* BaSrTiNbO6 (space group F-43m): GGA-PBEsol density of states within about 0.4 eV of the Fermi level 0.205 states/eV per atom, energy of mixing from Sr2TiNbO6 and Ba2TiNbO6 in the I4/m structure 6.581 meV/atom
* Ge$_2$SiC (space group Pmm2), B atom occupying a C lattice site (B$_\text{C}$), 1 out of 8: GFN1-xTB (tight binding) (remark: doubtful: it relaxed to a cell whose proportions differ from the given one's by over 8%) density of states within about 0.4 eV of the Fermi level 0.161 states/eV per atom
* Ga$_2$Al$_2$N$_3$As (space group P3m1), Zn atom occupying a Ga lattice site (Zn$_\text{Ga}$) (4-fold site), 1 out of 8: GGA-PBE density of states within about 0.4 eV of the Fermi level 0.082 states/eV per atom
* tetragonal WSi2 (space group I4/mmm), Ta substituting for W, under -3.6% of biaxial strain in the (001) plane, 1 in 9: GGA-PBEsol density of states within about 0.4 eV of the Fermi level 0.185 states/eV per atom
* BaAl$_4$ (space group I4/mmm), Ge atom occupying an Al lattice site (Ge$_\text{Al}$) (5-fold site), 1-in-20 doping, with +1.5% equibiaxial strain parallel to (001): rev-vdW-DF2 density of states within about 0.4 eV of the Fermi level 0.300 states/eV per atom
* Mg3La (space group Fm-3m), Ca substituting for La, 1 in 8: GGA-PBEsol (remark: doubtful) density of states within about 0.4 eV of the Fermi level 0.507 states/eV per atom
* NiSi2 (space group Fm-3m), neutral Si-on-Ni antisite, 24-atom cell: MS2 density of states within about 0.4 eV of the Fermi level 0.283 states/eV per atom
* TiTaNbAl$_9$ (space group Fmm2): r²SCAN density of states within about 0.4 eV of the Fermi level 0.252 states/eV per atom
* AuBe5-type LuCu$_5$: GGA-PBEsol density of states within about 0.4 eV of the Fermi level 0.491 states/eV per atom
* tetragonal SrRuO$_3$ (space group I4/mcm): r²SCAN density of states within about 0.4 eV of the Fermi level 0.299 states/eV per atom, spin polarisation near the Fermi level -74.24 %, largest spin moment on one atom 1.447 μB [experimental value: SrRuO3 (perovskite, Pnma): ordered moment = 1.4 μB (for Ru, neutron diffraction)]
* Lu$_2$Zn$_{17}$ (space group R$\bar{3}$m): GGA-PBEsol density of states within about 0.4 eV of the Fermi level 0.234 states/eV per atom
* ordered Hf$_{0.5}$Ti$_{0.5}$Si$_2$ (space group P$\bar{1}$), Y atom occupying a Hf lattice site (Y$_\text{Hf}$), 1 out of 6: GGA-PBE density of states within about 0.4 eV of the Fermi level 0.265 states/eV per atom
* TiSnS3Se (space group Ima2): GGA-PBE density of states within about 0.4 eV of the Fermi level 0.225 states/eV per atom
* TaWCN (space group Pmm2), neutral N vacancy, 32-atom cell: r²SCAN (remark: doubtful) density of states within about 0.4 eV of the Fermi level 0.144 states/eV per atom
* L12 Pt$_3$Fe (space group Pm$\bar{3}$m), Ru atom occupying a Fe lattice site (Ru$_\text{Fe}$), with 25% ruthenium: PBE+rVV10L (remark: not the ground state; doubtful) density of states within about 0.4 eV of the Fermi level 1.089 states/eV per atom, spin polarisation near the Fermi level -19.46 %, net spin moment of the cell 10.05 μB, largest spin moment on one atom 3.184 μB
* HfSnSe$_4$, sheet: GGA-PBE density of states within about 0.4 eV of the Fermi level 0.201 states/eV per atom